DFT results

Al1 Ir2 Ti1 Y1 (#119), (100) face, film thickness 6.0 Å by PBEsol -> DOS near E_F (about ±0.2 eV) 0.584 states/eV per atom
Cl6 K3 Y1 (#148), Se-for-Cl substitution, 1/24 substitution by PBEsol -> calculated largest eigenvalue gap in the neighborhood of the Fermi level 3.436 eV, calculated gap between the highest occupied and lowest unoccupied levels 0.374 eV
Ti2WPd3Ge3 (Amm2), neutral Ge vacancy (next to 6 Pd, 2 Ti and 1 W), 36-atom cell by r²SCAN -> average outward relaxation of the first-neighbor shell around the defect -0.164 Å, maximum displacement of a host atom from its unrelaxed position 0.363 Å
Ge1 O1 (#29), two-dimensional crystal, 2-layer-thick film by rVV10 -> ionisation energy 5.3 eV